DFT results

With r2SCAN meta-GGA, we obtain for hcp V (space group P63/mmc) a density of states within about 0.2 eV of the Fermi level of 1.768 states/eV per atom.
Calculations on trigonal HfTiMoN3 (space group P3m1) with DFT-LDA yield a density of states within about 0.2 eV of the Fermi level of 0.484 states/eV per atom.
With DFT (PBEsol), we obtain for monoclinic Ga3AlAs2Bi2 (space group Pm) a density of states within about 0.2 eV of the Fermi level of 0.096 states/eV per atom.
With revPBE, we obtain for tetragonal Pb2CGe (space group P-4m2) a density of states within about 0.2 eV of the Fermi level of 0.375 states/eV per atom and a mean Fermi velocity of 4.052 10⁵ m/s.
With revTPSS, we obtain for hexagonal PtSi (space group P63/mmc) a density of states within about 0.2 eV of the Fermi level of 0.345 states/eV per atom and a mean Fermi velocity of 8.959 10⁵ m/s.
Calculations on orthorhombic NbTiSi4 (space group F222) with DFT (PBE) yield a density of states within about 0.2 eV of the Fermi level of 0.259 states/eV per atom.
With DFT (PBEsol), we obtain for Hf4Zr3Sn (space group Pmm2) (-1.5% uniaxial strain along [010], other dimensions held) a density of states within about 0.2 eV of the Fermi level of 0.878 states/eV per atom, an energy relative to the unstrained cell of 2.867 meV/atom and a uniaxial stress, positive in tension of -3.008 GPa.
Calculations on monoclinic PdNi3Ge2Si2 (space group Pm) (at a pressure of 7.5 GPa) with LAK yield a density of states within about 0.2 eV of the Fermi level of 0.254 states/eV per atom.